Simulation summary

## Mg3Ni2Pd4Sb3 (Imm2)
GGA-PBEsol results
longitudinal sound speed in the polycrystalline material: 4.364 km s⁻¹
transverse elastic wave velocity in the polycrystal: 1.885 km s⁻¹
θD from elastic constants: 251.5 K

## rhombohedral CsK₃Pb₄O₆ (R3)
HSE results
longitudinal sound speed in the polycrystalline material: 2.441 km s⁻¹
transverse elastic wave velocity in the polycrystal: 1.425 km s⁻¹
θD from elastic constants: 163.6 K